Relaxed structures from a DFT study of Li at the Σ5 (310)[001] symmetric tilt grain boundary in fcc Cu

They can include metastable forms and reference structures, such as a clean host or a free molecule. Learned potentials proposed many of the starting structures, and made any amorphous part.

A periodic cell (Cu159Li), relaxed in r2SCAN with the first 24 atoms held:
160
Lattice="7.1513 5.6536 0 -7.1513 5.6536 0 0 0 23.2678" pbc="T T T"
Cu 0.894 0.896 0
Cu -4.469 4.713 0
Cu -0.894 4.713 0
Cu 2.682 4.714 0
Cu -2.682 6.549 0
Cu 0.894 6.549 0
Cu 4.47 6.549 0
Cu -0.894 10.367 0
Cu -2.681 3.13 1.147
Cu 0.894 3.131 1.147
Cu -2.682 8.784 1.147
Cu 0.894 8.784 1.147
Cu -0.894 1.404 1.563
Cu -4.469 7.059 1.563
Cu -0.894 7.058 1.563
Cu 2.682 7.058 1.563
Cu -0.894 1.404 21.704
Cu -4.469 7.059 21.704
Cu -0.894 7.058 21.704
Cu 2.682 7.058 21.704
Cu -2.681 3.13 22.12
Cu 0.894 3.131 22.12
Cu -2.682 8.784 22.12
Cu 0.894 8.784 22.12
Cu -6.257 5.357 2.099
Cu -2.681 5.358 2.099
Cu 0.894 5.358 2.1
Cu 4.469 5.356 2.1
Cu -4.469 3.697 2.706
Cu -0.893 3.698 2.707
Cu 2.682 3.696 2.706
Cu -0.893 9.348 2.708
Cu 0.892 1.956 3.288
Cu -2.68 7.611 3.292
Cu 0.893 7.611 3.292
Cu 4.472 7.61 3.289
Cu -4.469 5.935 3.829
Cu -0.893 5.937 3.83
Cu 2.683 5.934 3.829
Cu 6.259 5.936 3.822
Cu -2.68 4.244 4.392
Cu 0.895 4.244 4.392
Cu 4.471 4.243 4.391
Cu 0.895 9.897 4.391
Cu -0.892 2.541 4.974
Cu 2.677 2.543 4.966
Cu -0.891 8.202 4.987
Cu 2.691 8.197 4.966
Cu 0.895 0.845 5.539
Cu -2.681 6.499 5.539
Cu 0.896 6.499 5.539
Cu 4.471 6.499 5.539
Cu -4.468 4.813 6.093
Cu -0.89 4.805 6.089
Cu 2.686 4.812 6.093
Cu -0.892 10.47 6.086
Cu -2.68 3.113 6.661
Cu 0.897 3.112 6.662
Cu -2.686 8.765 6.652
Cu 0.902 8.767 6.652
Cu -0.891 1.401 7.247
Cu -4.462 7.075 7.239
Cu -0.89 7.058 7.239
Cu 2.681 7.075 7.238
Cu -6.249 5.385 7.804
Cu -2.684 5.376 7.801
Cu 0.903 5.376 7.801
Cu 4.466 5.384 7.804
Cu -4.481 3.702 8.343
Cu -0.89 3.704 8.338
Cu 2.701 3.701 8.343
Li -0.89 9.358 8.338
Cu 0.895 1.967 8.927
Cu -2.687 7.604 8.933
Cu 0.908 7.605 8.933
Cu 4.475 7.621 8.926
Cu -4.479 5.954 9.536
Cu -0.889 5.967 9.524
Cu 2.699 5.954 9.536
Cu 6.261 5.968 9.546
Cu -2.677 4.264 10.062
Cu 0.898 4.262 10.062
Cu 4.468 4.251 10.082
Cu 0.905 9.907 10.082
Cu -0.891 2.547 10.489
Cu 2.68 2.531 10.489
Cu -0.888 8.181 10.481
Cu 2.694 8.185 10.489
Cu 0.895 0.951 11.635
Cu -4.452 4.772 11.639
Cu -0.889 4.78 11.63
Cu 2.674 4.771 11.64
Cu -2.682 6.613 11.63
Cu 0.904 6.613 11.631
Cu 4.476 6.604 11.636
Cu -0.889 10.412 11.622
Cu -0.889 2.535 12.782
Cu 2.683 2.534 12.783
Cu -0.889 8.189 12.779
Cu 2.691 8.188 12.783
Cu -2.671 4.26 13.203
Cu 0.894 4.26 13.203
Cu 4.473 4.26 13.195
Cu 0.902 9.914 13.195
Cu -4.465 5.96 13.737
Cu -0.89 5.962 13.735
Cu 2.686 5.96 13.737
Cu 6.261 5.956 13.726
Cu 0.897 1.965 14.341
Cu -2.676 7.621 14.337
Cu 0.899 7.621 14.337
Cu 4.477 7.619 14.341
Cu -4.465 3.706 14.926
Cu -0.89 3.706 14.928
Cu 2.685 3.706 14.926
Cu -0.889 9.36 14.924
Cu -6.254 5.381 15.462
Cu -2.677 5.383 15.465
Cu 0.898 5.383 15.465
Cu 4.475 5.381 15.462
Cu -0.89 1.417 16.025
Cu -4.466 7.072 16.026
Cu -0.89 7.073 16.027
Cu 2.686 7.072 16.026
Cu -2.678 3.117 16.608
Cu 0.897 3.117 16.608
Cu -2.678 8.77 16.606
Cu 0.897 8.77 16.606
Cu -4.468 4.816 17.174
Cu -0.891 4.816 17.175
Cu 2.684 4.816 17.174
Cu -0.891 10.469 17.174
Cu 0.897 0.848 17.727
Cu -2.679 6.502 17.728
Cu 0.897 6.503 17.728
Cu 4.473 6.502 17.727
Cu -0.892 2.547 18.294
Cu 2.684 2.548 18.295
Cu -0.892 8.201 18.295
Cu 2.684 8.201 18.295
Cu -2.68 4.246 18.876
Cu 0.896 4.246 18.876
Cu 4.471 4.246 18.875
Cu 0.896 9.899 18.876
Cu -4.469 5.937 19.439
Cu -0.893 5.936 19.439
Cu 2.683 5.936 19.439
Cu 6.259 5.936 19.438
Cu 0.895 1.959 19.976
Cu -2.68 7.612 19.977
Cu 0.895 7.612 19.977
Cu 4.471 7.612 19.976
Cu -4.469 3.698 20.562
Cu -0.894 3.698 20.561
Cu 2.682 3.698 20.562
Cu -0.894 9.352 20.562
Cu -6.256 5.359 21.167
Cu -2.681 5.359 21.167
Cu 0.895 5.359 21.167
Cu 4.471 5.359 21.167

A periodic cell (Cu159Li), relaxed in r2SCAN with the first 24 atoms held:
160
Lattice="7.1513 5.6536 0 -7.1513 5.6536 0 0 0 23.2678" pbc="T T T"
Cu 0.894 0.896 0
Cu -4.469 4.713 0
Cu -0.894 4.713 0
Cu 2.682 4.714 0
Cu -2.682 6.549 0
Cu 0.894 6.549 0
Cu 4.47 6.549 0
Cu -0.894 10.367 0
Cu -2.681 3.13 1.147
Cu 0.894 3.131 1.147
Cu -2.682 8.784 1.147
Cu 0.894 8.784 1.147
Cu -0.894 1.404 1.563
Cu -4.469 7.059 1.563
Cu -0.894 7.058 1.563
Cu 2.682 7.058 1.563
Cu -0.894 1.404 21.704
Cu -4.469 7.059 21.704
Cu -0.894 7.058 21.704
Cu 2.682 7.058 21.704
Cu -2.681 3.13 22.12
Cu 0.894 3.131 22.12
Cu -2.682 8.784 22.12
Cu 0.894 8.784 22.12
Cu -6.257 5.358 2.099
Cu -2.682 5.358 2.1
Cu 0.894 5.358 2.1
Cu 4.47 5.357 2.099
Cu -4.469 3.697 2.706
Cu -0.894 3.699 2.704
Cu 2.682 3.698 2.706
Cu -0.894 9.351 2.706
Cu 0.895 1.957 3.289
Cu -2.681 7.612 3.291
Cu 0.894 7.611 3.291
Cu 4.469 7.611 3.289
Cu -4.468 5.936 3.828
Cu -0.893 5.935 3.83
Cu 2.682 5.936 3.828
Cu 6.258 5.936 3.828
Cu -2.681 4.244 4.392
Cu 0.894 4.244 4.392
Cu 4.471 4.246 4.391
Cu 0.894 9.899 4.39
Cu -0.892 2.548 4.966
Cu 2.685 2.547 4.972
Cu -0.892 8.2 4.972
Cu 2.682 8.2 4.972
Cu 0.896 0.849 5.537
Cu -2.68 6.5 5.539
Cu 0.894 6.5 5.54
Cu 4.469 6.502 5.537
Cu -4.466 4.814 6.092
Cu -0.892 4.812 6.097
Cu 2.683 4.814 6.092
Cu -0.891 10.47 6.093
Cu -2.68 3.114 6.66
Cu 0.895 3.114 6.66
Cu -2.678 8.77 6.658
Cu 0.893 8.77 6.658
Cu -0.891 1.426 7.229
Cu -4.464 7.071 7.241
Cu -0.891 7.068 7.24
Cu 2.682 7.071 7.241
Cu -6.251 5.384 7.797
Cu -2.679 5.377 7.808
Cu 0.896 5.377 7.808
Cu 4.469 5.383 7.798
Cu -4.464 3.704 8.335
Cu 2.683 3.704 8.336
Cu -0.891 9.36 8.349
Cu -0.891 3.698 8.351
Cu 0.906 1.965 8.934
Cu -2.672 7.617 8.922
Cu 0.89 7.617 8.921
Cu 4.464 7.619 8.934
Cu -0.89 5.946 9.534
Cu -4.466 5.961 9.537
Cu 2.685 5.961 9.536
Cu 6.26 5.959 9.495
Cu -2.685 4.252 10.079
Cu 0.905 4.251 10.079
Cu 4.488 4.264 10.056
Cu 0.883 9.919 10.056
Cu -0.89 2.506 10.489
Cu 2.714 2.545 10.484
Cu -0.89 8.181 10.488
Cu 2.656 8.199 10.484
Cu 0.953 1.01 11.635
Cu -4.494 4.773 11.632
Cu -0.889 4.751 11.632
Cu 2.715 4.773 11.632
Cu -2.671 6.6 11.632
Cu 0.89 6.6 11.633
Cu 4.419 6.661 11.624
Li -0.887 10.53 11.634
Cu -0.889 2.505 12.778
Cu 2.717 2.545 12.783
Cu -0.888 8.179 12.779
Cu 2.659 8.197 12.783
Cu 0.906 4.25 13.184
Cu -2.684 4.251 13.184
Cu 4.49 4.264 13.208
Cu 0.886 9.916 13.21
Cu -0.889 5.944 13.731
Cu -4.464 5.96 13.73
Cu 2.685 5.959 13.73
Cu 6.263 5.958 13.773
Cu 0.908 1.965 14.331
Cu -2.669 7.616 14.345
Cu 0.893 7.616 14.344
Cu 4.466 7.619 14.333
Cu -4.463 3.703 14.931
Cu -0.89 3.697 14.916
Cu 2.685 3.703 14.931
Cu -0.89 9.359 14.918
Cu -6.249 5.383 15.468
Cu -2.677 5.376 15.457
Cu 0.898 5.376 15.457
Cu 4.471 5.383 15.468
Cu -0.89 1.426 16.038
Cu -4.462 7.07 16.025
Cu -0.89 7.067 16.026
Cu 2.683 7.07 16.025
Cu -2.678 3.114 16.606
Cu 0.897 3.113 16.606
Cu -2.676 8.769 16.608
Cu 0.895 8.769 16.608
Cu -4.466 4.814 17.175
Cu -0.892 4.812 17.17
Cu 2.683 4.814 17.175
Cu -0.891 10.469 17.174
Cu 0.899 0.848 17.729
Cu -2.677 6.499 17.727
Cu 0.896 6.499 17.727
Cu 4.471 6.501 17.729
Cu -0.892 2.548 18.301
Cu 2.685 2.546 18.295
Cu -0.892 8.2 18.295
Cu 2.683 8.2 18.295
Cu -2.68 4.244 18.875
Cu 0.895 4.244 18.875
Cu 4.472 4.245 18.876
Cu 0.895 9.899 18.876
Cu -4.467 5.935 19.439
Cu -0.893 5.935 19.437
Cu 2.682 5.935 19.439
Cu 6.259 5.936 19.439
Cu 0.896 1.958 19.977
Cu -2.68 7.611 19.976
Cu 0.895 7.612 19.976
Cu 4.47 7.611 19.977
Cu -4.469 3.697 20.562
Cu -0.894 3.698 20.564
Cu 2.682 3.697 20.562
Cu -0.894 9.351 20.562
Cu -6.256 5.358 21.168
Cu -2.68 5.358 21.167
Cu 0.895 5.359 21.166
Cu 4.47 5.358 21.167

A slab (Cu159Li), relaxed in r2SCAN with the first 24 atoms held:
160
Lattice="7.1513 5.6536 0 -7.1513 5.6536 0 0 0 35.08" pbc="T T F"
Cu -0.896 1.426 16.55
Cu -4.472 7.081 16.55
Cu -0.896 7.08 16.55
Cu 2.679 7.08 16.55
Cu -2.684 3.153 16.962
Cu 0.891 3.153 16.962
Cu -2.684 8.807 16.962
Cu 0.891 8.807 16.962
Cu 0.891 0.918 18.105
Cu -4.472 4.739 18.09
Cu -0.896 4.739 18.09
Cu 2.679 4.74 18.09
Cu -2.684 6.572 18.105
Cu 0.891 6.572 18.105
Cu 4.467 6.572 18.105
Cu -0.896 10.393 18.09
Cu -2.684 3.146 19.253
Cu 0.891 3.147 19.253
Cu -2.684 8.8 19.253
Cu 0.891 8.8 19.253
Cu -0.896 1.416 19.671
Cu -4.472 7.071 19.671
Cu -0.896 7.07 19.671
Cu 2.679 7.07 19.671
Cu -4.466 4.874 6.498
Cu -0.89 4.874 6.498
Cu 2.686 4.873 6.498
Cu -0.889 10.527 6.498
Cu 0.899 0.874 7.002
Cu -2.677 6.527 7.002
Cu 0.899 6.527 7.001
Cu 4.474 6.527 7.001
Cu -0.89 2.56 7.478
Cu 2.686 2.561 7.478
Cu -0.889 8.214 7.478
Cu 2.686 8.214 7.478
Cu -2.678 4.227 8.013
Cu 0.898 4.227 8.013
Cu 4.474 4.227 8.013
Cu 0.898 9.88 8.013
Cu -4.466 5.981 8.637
Cu -0.89 5.981 8.636
Cu 2.685 5.981 8.636
Cu 6.261 5.981 8.636
Cu 0.897 2.028 9.194
Cu -2.678 7.681 9.194
Cu 0.897 7.681 9.194
Cu 4.473 7.681 9.194
Cu -4.467 3.71 9.751
Cu -0.892 3.71 9.751
Cu 2.684 3.71 9.751
Cu -0.891 9.363 9.751
Cu -6.255 5.393 10.313
Cu -2.68 5.392 10.313
Cu 0.896 5.393 10.313
Cu 4.472 5.393 10.313
Cu -0.892 1.436 10.884
Cu -4.467 7.09 10.884
Cu -0.891 7.09 10.885
Cu 2.684 7.09 10.884
Cu -2.68 3.132 11.454
Cu 0.896 3.132 11.454
Cu -2.68 8.786 11.454
Cu 0.896 8.786 11.454
Cu -4.468 4.827 12.018
Cu -0.892 4.827 12.018
Cu 2.684 4.827 12.018
Cu -0.892 10.481 12.018
Cu 0.895 0.862 12.579
Cu -2.681 6.516 12.579
Cu 0.895 6.516 12.579
Cu 4.471 6.516 12.579
Cu -0.893 2.562 13.145
Cu 2.683 2.562 13.145
Cu -0.893 8.216 13.145
Cu 2.682 8.216 13.145
Cu -2.682 4.261 13.718
Cu 0.893 4.261 13.719
Cu 4.469 4.261 13.719
Cu 0.893 9.915 13.719
Cu -4.471 5.954 14.285
Cu -0.895 5.954 14.285
Cu 2.68 5.954 14.285
Cu 6.256 5.954 14.285
Cu 0.892 1.977 14.825
Cu -2.683 7.631 14.825
Cu 0.892 7.631 14.825
Cu 4.468 7.631 14.825
Cu -4.472 3.718 15.404
Cu -0.896 3.718 15.404
Cu 2.679 3.718 15.404
Cu -0.896 9.371 15.404
Cu -6.259 5.379 16.006
Cu -2.684 5.379 16.006
Cu 0.892 5.379 16.006
Cu 4.468 5.379 16.006
Cu -6.26 5.373 20.201
Cu -2.686 5.373 20.199
Cu 0.892 5.373 20.199
Cu 4.467 5.373 20.2
Cu -4.473 3.713 20.802
Cu -0.897 3.713 20.801
Cu 2.68 3.712 20.802
Cu -0.897 9.366 20.802
Cu 0.892 1.97 21.393
Cu -2.683 7.623 21.391
Cu 0.892 7.623 21.391
Cu 4.468 7.624 21.392
Cu -4.47 5.945 21.931
Cu -0.894 5.944 21.929
Cu 2.681 5.945 21.931
Cu 6.257 5.942 21.934
Cu -2.682 4.257 22.487
Cu 0.894 4.257 22.487
Cu 4.472 4.254 22.491
Cu 0.891 9.907 22.491
Cu -0.894 2.561 23.065
Cu 2.685 2.56 23.067
Cu -0.894 8.213 23.067
Cu 2.679 8.214 23.067
Cu 0.892 0.858 23.633
Cu -2.68 6.517 23.635
Cu 0.891 6.517 23.634
Cu 4.47 6.511 23.633
Cu -4.472 4.823 24.192
Cu -0.895 4.825 24.195
Cu 2.683 4.823 24.192
Cu -0.895 10.466 24.21
Cu -2.682 3.124 24.757
Cu 0.893 3.124 24.757
Cu -2.675 8.783 24.773
Cu 0.886 8.783 24.772
Cu -0.894 1.429 25.326
Cu -4.466 7.096 25.329
Cu -0.894 7.109 25.338
Cu 2.679 7.097 25.329
Cu -6.257 5.412 25.885
Cu -2.683 5.415 25.88
Cu 0.896 5.415 25.881
Cu 4.469 5.413 25.885
Cu -4.459 3.712 26.43
Cu -0.892 3.684 26.425
Cu 2.674 3.713 26.43
Cu -0.892 9.341 26.528
Cu 0.898 1.946 27.066
Cu -2.638 7.631 27.085
Cu 0.855 7.632 27.084
Cu 4.471 7.6 27.066
Cu -0.892 5.909 27.538
Cu 6.259 5.929 27.613
Cu -4.426 5.967 27.602
Cu 2.642 5.968 27.601
Cu -2.671 4.251 28.072
Cu 0.889 4.251 28.072
Cu 4.425 4.296 28.051
Cu 0.943 9.95 28.051
Cu -0.891 2.594 28.575
Cu 2.693 2.611 28.566
Cu 2.675 8.265 28.567
Li -0.891 8.167 29.03

A slab (Cu160Li), relaxed in r2SCAN with the first 24 atoms held:
161
Lattice="7.1513 5.6536 0 -7.1513 5.6536 0 0 0 35.08" pbc="T T F"
Cu -0.896 1.426 16.55
Cu -4.472 7.081 16.55
Cu -0.896 7.08 16.55
Cu 2.679 7.08 16.55
Cu -2.684 3.153 16.962
Cu 0.891 3.153 16.962
Cu -2.684 8.807 16.962
Cu 0.891 8.807 16.962
Cu 0.891 0.918 18.105
Cu -4.472 4.739 18.09
Cu -0.896 4.739 18.09
Cu 2.679 4.74 18.09
Cu -2.684 6.572 18.105
Cu 0.891 6.572 18.105
Cu 4.467 6.572 18.105
Cu -0.896 10.393 18.09
Cu -2.684 3.146 19.253
Cu 0.891 3.147 19.253
Cu -2.684 8.8 19.253
Cu 0.891 8.8 19.253
Cu -0.896 1.416 19.671
Cu -4.472 7.071 19.671
Cu -0.896 7.07 19.671
Cu 2.679 7.07 19.671
Cu -4.465 4.874 6.499
Cu -0.889 4.874 6.498
Cu 2.686 4.874 6.498
Cu -0.889 10.527 6.498
Cu 0.899 0.874 7.002
Cu -2.677 6.527 7.002
Cu 0.899 6.527 7.002
Cu 4.474 6.527 7.002
Cu -0.889 2.561 7.478
Cu 2.686 2.561 7.478
Cu -0.889 8.214 7.478
Cu 2.686 8.214 7.478
Cu -2.677 4.227 8.013
Cu 0.899 4.227 8.013
Cu 4.474 4.227 8.013
Cu 0.899 9.881 8.013
Cu -4.466 5.982 8.637
Cu -0.89 5.982 8.637
Cu 2.686 5.981 8.637
Cu 6.261 5.982 8.637
Cu 0.897 2.028 9.194
Cu -2.678 7.682 9.194
Cu 0.897 7.681 9.194
Cu 4.473 7.682 9.194
Cu -4.467 3.71 9.751
Cu -0.891 3.71 9.751
Cu 2.684 3.71 9.751
Cu -0.891 9.364 9.751
Cu -6.255 5.393 10.313
Cu -2.679 5.393 10.313
Cu 0.896 5.393 10.313
Cu 4.472 5.393 10.313
Cu -0.891 1.436 10.885
Cu -4.467 7.09 10.885
Cu -0.891 7.09 10.885
Cu 2.685 7.09 10.885
Cu -2.68 3.133 11.454
Cu 0.896 3.133 11.454
Cu -2.68 8.787 11.454
Cu 0.896 8.786 11.455
Cu -4.468 4.827 12.018
Cu -0.892 4.827 12.017
Cu 2.684 4.827 12.017
Cu -0.892 10.481 12.018
Cu 0.895 0.863 12.579
Cu -2.68 6.517 12.579
Cu 0.895 6.516 12.578
Cu 4.471 6.516 12.579
Cu -0.893 2.563 13.146
Cu 2.683 2.563 13.146
Cu -0.893 8.216 13.145
Cu 2.683 8.216 13.145
Cu -2.682 4.262 13.719
Cu 0.893 4.261 13.718
Cu 4.469 4.261 13.719
Cu 0.894 9.915 13.719
Cu -4.471 5.954 14.285
Cu -0.895 5.954 14.284
Cu 2.68 5.954 14.284
Cu 6.256 5.954 14.285
Cu 0.892 1.978 14.825
Cu -2.683 7.631 14.825
Cu 0.892 7.631 14.824
Cu 4.468 7.631 14.825
Cu -4.472 3.718 15.404
Cu -0.896 3.718 15.404
Cu 2.679 3.718 15.404
Cu -0.896 9.372 15.403
Cu -6.259 5.379 16.005
Cu -2.684 5.379 16.006
Cu 0.892 5.379 16.006
Cu 4.468 5.379 16.006
Cu -6.26 5.373 20.2
Cu -2.685 5.373 20.2
Cu 0.891 5.373 20.202
Cu 4.466 5.373 20.2
Cu -4.473 3.713 20.801
Cu -0.897 3.712 20.802
Cu 2.679 3.713 20.801
Cu -0.896 9.367 20.801
Cu 0.892 1.97 21.39
Cu -2.683 7.624 21.392
Cu 0.892 7.624 21.394
Cu 4.468 7.624 21.392
Cu -4.47 5.945 21.931
Cu -0.894 5.946 21.929
Cu 2.681 5.945 21.929
Cu 6.256 5.945 21.931
Cu -2.682 4.255 22.487
Cu 0.893 4.252 22.491
Cu 4.469 4.255 22.488
Cu 0.894 9.909 22.489
Cu -0.892 2.559 23.067
Cu 2.68 2.56 23.066
Cu -0.892 8.214 23.066
Cu 2.681 8.214 23.067
Cu 0.894 0.861 23.631
Cu -2.681 6.514 23.635
Cu 0.894 6.511 23.639
Cu 4.468 6.513 23.636
Cu -4.469 4.825 24.194
Cu -0.891 4.822 24.189
Cu 2.678 4.822 24.189
Cu -0.896 10.478 24.193
Cu -2.681 3.125 24.759
Cu 0.894 3.119 24.775
Cu -2.684 8.779 24.759
Cu 0.893 8.782 24.765
Cu -0.893 1.441 25.337
Cu -4.47 7.095 25.337
Cu -0.89 7.089 25.33
Cu 2.678 7.089 25.33
Cu -6.257 5.416 25.881
Cu -2.681 5.412 25.888
Cu 0.894 5.399 25.9
Cu 4.468 5.412 25.888
Cu -4.465 3.713 26.43
Cu -0.899 3.72 26.435
Cu 2.689 3.719 26.435
Cu -0.896 9.366 26.43
Cu 0.897 1.957 27.096
Cu -2.665 7.612 27.058
Cu 0.896 7.603 27.058
Cu 4.458 7.611 27.058
Cu -4.461 5.945 27.619
Cu -0.889 5.94 27.612
Cu 2.68 5.94 27.612
Cu 6.252 5.945 27.62
Cu 0.896 4.237 28.101
Cu -2.691 4.266 28.081
Cu 4.483 4.266 28.081
Cu 0.896 9.901 28.059
Cu -0.927 2.61 28.571
Cu 2.719 2.609 28.572
Cu -0.884 8.267 28.578
Cu 2.676 8.267 28.577
Li 0.896 0.805 29.535

A slab (Cu160Li), relaxed in r2SCAN with the first 24 atoms held:
161
Lattice="7.1513 5.6536 0 -7.1513 5.6536 0 0 0 35.08" pbc="T T F"
Cu -0.896 1.426 16.55
Cu -4.472 7.081 16.55
Cu -0.896 7.08 16.55
Cu 2.679 7.08 16.55
Cu -2.684 3.153 16.962
Cu 0.891 3.153 16.962
Cu -2.684 8.807 16.962
Cu 0.891 8.807 16.962
Cu 0.891 0.918 18.105
Cu -4.472 4.739 18.09
Cu -0.896 4.739 18.09
Cu 2.679 4.74 18.09
Cu -2.684 6.572 18.105
Cu 0.891 6.572 18.105
Cu 4.467 6.572 18.105
Cu -0.896 10.393 18.09
Cu -2.684 3.146 19.253
Cu 0.891 3.147 19.253
Cu -2.684 8.8 19.253
Cu 0.891 8.8 19.253
Cu -0.896 1.416 19.671
Cu -4.472 7.071 19.671
Cu -0.896 7.07 19.671
Cu 2.679 7.07 19.671
Cu -4.465 4.874 6.497
Cu -0.889 4.873 6.498
Cu 2.686 4.874 6.498
Cu -0.889 10.528 6.498
Cu 0.899 0.873 7.001
Cu -2.677 6.527 7.001
Cu 0.899 6.527 7.002
Cu 4.474 6.527 7.001
Cu -0.889 2.56 7.478
Cu 2.686 2.56 7.478
Cu -0.889 8.214 7.478
Cu 2.686 8.214 7.477
Cu -2.678 4.226 8.012
Cu 0.899 4.226 8.013
Cu 4.474 4.226 8.013
Cu 0.899 9.88 8.012
Cu -4.466 5.981 8.636
Cu -0.89 5.981 8.637
Cu 2.686 5.981 8.636
Cu 6.261 5.981 8.637
Cu 0.897 2.027 9.194
Cu -2.679 7.681 9.194
Cu 0.897 7.681 9.194
Cu 4.473 7.681 9.194
Cu -4.467 3.709 9.751
Cu -0.892 3.709 9.75
Cu 2.684 3.709 9.751
Cu -0.891 9.363 9.751
Cu -6.255 5.392 10.312
Cu -2.68 5.392 10.312
Cu 0.896 5.392 10.313
Cu 4.472 5.392 10.313
Cu -0.891 1.436 10.885
Cu -4.467 7.09 10.884
Cu -0.892 7.09 10.885
Cu 2.684 7.09 10.884
Cu -2.68 3.132 11.454
Cu 0.896 3.132 11.454
Cu -2.68 8.786 11.454
Cu 0.896 8.786 11.455
Cu -4.468 4.827 12.017
Cu -0.892 4.827 12.017
Cu 2.684 4.827 12.018
Cu -0.892 10.48 12.017
Cu 0.895 0.862 12.578
Cu -2.681 6.516 12.578
Cu 0.895 6.516 12.579
Cu 4.471 6.516 12.579
Cu -0.893 2.562 13.145
Cu 2.683 2.562 13.145
Cu -0.893 8.216 13.146
Cu 2.683 8.216 13.145
Cu -2.682 4.261 13.719
Cu 0.893 4.261 13.718
Cu 4.469 4.261 13.718
Cu 0.893 9.915 13.719
Cu -4.471 5.954 14.285
Cu -0.896 5.954 14.284
Cu 2.68 5.954 14.284
Cu 6.256 5.954 14.284
Cu 0.892 1.977 14.824
Cu -2.684 7.631 14.824
Cu 0.892 7.631 14.825
Cu 4.468 7.631 14.825
Cu -4.472 3.718 15.404
Cu -0.896 3.718 15.404
Cu 2.679 3.718 15.404
Cu -0.896 9.371 15.404
Cu -6.259 5.379 16.006
Cu -2.684 5.379 16.006
Cu 0.892 5.379 16.005
Cu 4.468 5.379 16.006
Cu -6.26 5.372 20.2
Cu -2.685 5.372 20.2
Cu 0.89 5.372 20.202
Cu 4.467 5.372 20.201
Cu -4.472 3.713 20.798
Cu -0.896 3.712 20.803
Cu 2.679 3.712 20.803
Cu -0.897 9.365 20.804
Cu 0.894 1.97 21.393
Cu -2.685 7.623 21.394
Cu 0.891 7.623 21.39
Cu 4.469 7.623 21.389
Cu -4.47 5.944 21.931
Cu -0.898 5.944 21.93
Cu 2.681 5.945 21.93
Cu 6.261 5.944 21.93
Cu -2.684 4.253 22.489
Cu 0.893 4.255 22.492
Cu 4.47 4.255 22.492
Cu 0.896 9.906 22.489
Cu -0.892 2.558 23.068
Cu 2.682 2.56 23.071
Cu -0.895 8.212 23.068
Cu 2.682 8.215 23.061
Cu 0.897 0.858 23.64
Cu -2.685 6.511 23.64
Cu 0.89 6.514 23.628
Cu 4.474 6.515 23.628
Cu -4.47 4.82 24.198
Cu -0.902 4.821 24.193
Cu 2.682 4.827 24.191
Cu -0.886 10.475 24.192
Cu -2.682 3.122 24.767
Cu 0.888 3.125 24.765
Cu -2.677 8.779 24.765
Cu 0.894 8.776 24.767
Cu -0.89 1.437 25.337
Cu -4.469 7.091 25.34
Cu -0.897 7.09 25.337
Cu 2.683 7.098 25.317
Cu -6.256 5.407 25.902
Cu -2.683 5.406 25.902
Cu 0.883 5.41 25.874
Cu 4.481 5.41 25.874
Cu -4.468 3.706 26.448
Cu -0.895 3.713 26.444
Cu 2.683 3.708 26.417
Cu -0.89 9.367 26.444
Cu 0.899 1.958 27.069
Cu -2.682 7.611 27.069
Cu 0.883 7.604 27.074
Cu 4.486 7.605 27.074
Cu -0.898 5.94 27.623
Cu 6.265 5.94 27.624
Cu -4.468 5.952 27.616
Cu 2.684 5.952 27.555
Cu -2.692 4.245 28.09
Cu 0.906 4.269 28.078
Cu 4.462 4.269 28.078
Cu 0.909 9.898 28.09
Cu -0.876 2.618 28.588
Cu 2.683 2.644 28.59
Cu 2.684 8.204 28.584
Cu -0.907 8.271 28.587
Li 2.677 5.193 29.897
